According to SevenNet-0 (machine-learned potential), OsRuBa6N6O (space group No. 146) has a transverse elastic wave velocity in the polycrystal of 1.488 km/s and a Debye temperature from elastic constants of 176.0 K. At the r²SCAN+rVV10 level, an ordered Mg0.5Cd0.5S0.5Se0.5(100) slab (space group No. 31) (10.4 Å film) shows an ionization potential of 6.3 eV. At the r²SCAN+SOC level, FrYS2 (space group R-3m) shows an average volume per atom of 30 A^3/atom. At the PBEsol level, an Ag2CaGeSi(100) slab (space group No. 107) (6.4 Å film) shows a WF of 4.1 eV. According to PET-MAD-S 1.6 (machine-learned potential), Na6AsBi (space group No. 187) has an E_f of -0.5 eV/atom. According to HSE06, an ordered CrW0.5Mo0.5N2(11-20) slab (space group No. 187) (5.6 Å film) (remark: doubtful: the cells may be in different spin or electronic states, so their differences needn't come from the stated change) has a WF of 4.4 eV. At the BEEF-vdW level, O substituting for N in CrNbCN (space group P4/mmm) (1 in 8) (remark: doubtful: it includes the strain energy of another functional's geometry) shows a ΔE_sub of -2.0 eV. At the r²SCAN+SOC level, Na substituting for Hf in HfTiAl2 (space group P4/mmm) (1 in 8) (remark: doubtful: it includes the strain energy of another functional's geometry) shows a ΔE_sub of 2.1 eV. At the HISS level, a (100) slab of Ni5Fe4 (about 11 Å thick ({110} on the underlying cubic axes)) shows a largest local spin magnetic moment μ_spin of 3.431 μ_B. Experimentally, InGaO3 (β-Ga2O3 type, C2/m) has a band gap of 3.3 eV (approximate). According to r²SCAN+rVV10, hexagonal InGaO3 (space group P63/mmc) has a computed largest energy gap near the Fermi level of 2.175 eV and a computed E_gap (HOMO-LUMO) of 2.175 eV. At the PET-MAD-S 1.6+D3(BJ) (machine-learned potential) level, SnZrTe4 (space group No. 36) shows a min. optical phonon freq. at Γ (imag. as negative) of 32.27 cm-1. At the SevenNet-0 (machine-learned potential) level, In2Si2O7 (space group Fd-3m) shows a longitudinal sound speed in the polycrystalline material of 7.549 km/s, a transverse elastic wave velocity in the polycrystal of 3.748 km/s and a Debye temperature from elastic constants of 583.5 K. According to optB86b-vdW, a PtMg2SrGe(100) slab (space group No. 107) (8.8 Å film) (remark: doubtful: it includes the strain energy of another functional's geometry) has a γ_surf of 1.1 J/m². According to SevenNet-0 (machine-learned potential), ordered Hf1.5Zr2.5InBi (space group No. 44) has a transverse elastic wave velocity in the polycrystal of 1.598 km/s and a Debye temperature from elastic constants of 188.8 K. At the r²SCAN level, S_C in Zr4CN3 (space group No. 123) (1 in 4) shows a length of lattice vector a of 3.291 Å, a lattice constant c of 9.320 Å, an average bond length at the dopant site (6 nearest neighbors) of 2.477 Å and a change in average atomic volume of 2.488 %. At the PBEsol level, Te substituting for As (site 5 of 5) in In5Al3P3As5 (space group Pm) (1 in 10) (remark: doubtful) shows a ΔE_sub of 0.8 eV. According to HSE06, Co4Nb3Ge4 (space group No. 71) has a computed VBM–CBM gap of 0.0 eV. At the PET-OMat-S (machine-learned potential) level, ZnMn2O6 (space group No. 162) (remark: without LO-TO splitting) shows a highest phonon wavenumber at q = 0 (without LO–TO splitting) of 605 cm-1. At the PBEsol level, Se_As in Ga6N2P3As (space group No. 156) (1 in 4) (remark: doubtful) shows a net spin magnetic moment per cell of 0.382 μ_B and a largest local spin magnetic moment μ_spin of 0.024 μ_B. At the r²SCAN+SOC level, an AgScSe2(010) slab (space group No. 19) (9.8 Å film) shows an E_vac − E_CBM of 4.3 eV. According to HSE06, the (100) surface of Ti4N5 (space group I4/m) (9.9 Å film) (remark: doubtful) has a WF of 3.2 eV. At the r²SCAN level, the (10-11) surface of ScCo6Ge4Si2 (space group P6/mmm) (7.4 Å film) shows a density of states within about 0.2 eV of the Fermi energy of 0.754 states/eV per atom. At the r²SCAN level, an In2SrI4(001) slab (space group No. 12) (16.4 Å film) shows a γ_surf of 0.0 J/m². At the OFR2 level, Ag4Ti (space group No. 87) (remark: doubtful: it includes the strain energy of another functional's geometry) shows an E_f of 0.0 eV/atom. At the r²SCAN level, AlAg5Co2 (space group No. 99) shows a magnetic moment per atom of 0.4 μB per atom. According to LDA, Co_Ta in alpha-Ta (1 in 32) (remark: doubtful) has a density of states within about 0.4 eV of the Fermi energy of 1.216 states/eV per atom. According to HSE06, a CuCd2P2O8(001) slab (space group No. 2) (13.0 Å film) has an E_vac − E_CBM of 3.9 eV. According to r²SCAN, a PtV3N(110) slab (space group No. 12) (10.6 Å film) has an average nearest-neighbor distance of 2.083 Å, a height difference between the highest and lowest nuclei in the film of 9.646 Å and a smallest interatomic separation of 1.903 Å. At the r²SCAN level, a (100) film of CaAuZn3 (about 8 Å thick, with Ag for the outermost Au) shows a density of states within about 0.2 eV of the Fermi energy of 0.436 states/eV per atom. At the AM05 level, MnFe3Si4 (space group R3) shows a density of states within about 0.4 eV of the Fermi energy of 0.902 states/eV per atom, an electron spin polarization in an energy window around EF of -5.31 % and a largest local spin magnetic moment μ_spin of 0.432 μ_B. According to HSE12, the (010) surface of Cd3S2Se (space group Fdd2) (18.8 Å film) has an ionization potential of 6.7 eV. At the HSE06 level, CuAg2Co5 (space group No. 156) shows a density of states within about 0.4 eV of the Fermi energy of 0.278 states/eV per atom, an electron spin polarization in an energy window around EF of -22.54 % and a largest local spin magnetic moment μ_spin of 2.187 μ_B.